With r2SCAN+rVV10//rev-vdW-DF2, we obtain for the reaction CoCp(CO)2* → Co(cyclo[CCHCHCHCH])(CO)2* + H* on Co/Si-terminated CoSi(100) precovered with 14.1 Si per nm² (1.56 nm² surface supercell) (remark: the same calculation in rev-vdW-DF2 missed its lab check on clean surfaces' barriers; the barrier may be too high, as the path starts above the reactants' lowest state; the surface itself rearranges; the slab's lower magnetic state isn't used; it binds differently on the clean surface) a ΔE_TS relative to the clean surface (gas-phase reference for both) of 2.50 eV.
Calculations on SiH2Cl2* → SiH2Cl* + Cl* on Si-terminated PtSi(011) (b < a < c) with 5.1 F nm⁻² preadsorbed (1.58 nm² surface supercell) with optB88-vdW//rev-vdW-DF2 (remark: the same calculation in rev-vdW-DF2 missed its lab check on clean surfaces' barriers; it binds differently on the clean surface) yield a ΔE_TS relative to the clean surface (gas-phase reference for both) of 1.31 eV.
With rev-vdW-DF2, we obtain for the reaction Ru(cod)(CO)3* → Ru(cod)(CO)2* + CO* on Ru(0001) precovered with 7.5 NH per nm² (1.59 nm² cell, cod: 1,5-cyclooctadiene) (remark: this method missed its lab check on clean surfaces' barriers; the layer has a lower arrangement that the search missed; the clean surface's value is doubtful) a ΔE_TS relative to the clean surface (gas-phase reference for both) of 0.97 eV.
With rev-vdW-DF2, we obtain for the dissociation of HCN* into CH* and N* on the Si-terminated (112) surface of tetragonal WSi2 precovered with 12.1 N atoms/nm² (1.24 nm² surface supercell) (remark: this method missed its lab check on clean surfaces' barriers; the layer has a lower arrangement that the search missed; the barrier may be too high, as the path starts above the reactants' lowest state; the saddle has no imaginary mode on a rigid slab; the surface itself rearranges; counts from the reactant's rearranged layer; the top may be too high, as its layer is in a higher form than the reactant's; may include a further rebuilding of the surface; a lower path, on which other bonds change too, may exist; the barrier may be too low, as DFT didn't follow the whole path) a ΔE_TS relative to the clean surface (gas-phase reference for both) of 0.36 eV.
With RPBE//rev-vdW-DF2, we obtain for the decomposition Mo((CH3)3CN)2(N(CH3)2)2(a) → Mo((CH3)3CN)(N(CH3)2)2(a) + (CH3)3CN(a) on pre-covered Mo(110), 9.1 CO nm⁻² (1.75 nm² surface supercell) (remark: the barrier may be far too high, as the path may not begin at the reactant's lowest pose; the layer rearranges into a higher form than its reference, and a lower one may exist; only an estimate, as no saddle converged; it binds differently on the clean surface) a ΔE_TS relative to the clean surface (gas-phase reference for both) of 8.37 eV.
With rev-vdW-DF2, we obtain for the reaction Ir(C2H4)2(acac)* → Ir(C2H4)(acac)* + C2H4* on Ir(211) precovered with 7.7 O per nm² (1.82 nm² cell, acac: acetylacetonate) (remark: this method missed its lab check on clean surfaces' barriers; DFT didn't follow the whole path; the clean surface's value is doubtful; it binds differently on the clean surface) a ΔE_TS relative to the clean surface (gas-phase reference for both) of 1.69 eV.
Calculations on the reaction Rh(hfac)(CO)2* → Rh(CO)2* + hfac* on Rh(211) precovered with 5.6 Al per nm² (1.78 nm² cell, hfac: hexafluoroacetylacetonate) with RPBE//rev-vdW-DF2 (remark: it binds differently on the clean surface; DFT didn't follow the whole path; the clean surface's value is doubtful) yield a ΔE_TS relative to the clean surface (gas-phase reference for both) of 0.18 eV.
With optB88-vdW//rev-vdW-DF2, we obtain for the reaction Cu(hfac)(vtms)* → Cu(vtms)* + hfac* on Al-terminated θ-CuAl2(001) precovered with 1.6 CH3CH(CH2)CH3 per nm² (1.83 nm² cell, hfac: hexafluoroacetylacetonate, vtms: vinyltrimethylsilane, SiC5H12) (remark: the same calculation in rev-vdW-DF2 missed its lab check on clean surfaces' barriers; the layer has a lower arrangement that the search missed; the clean surface's value is doubtful) a ΔE_TS relative to the clean surface (gas-phase reference for both) of -0.30 eV.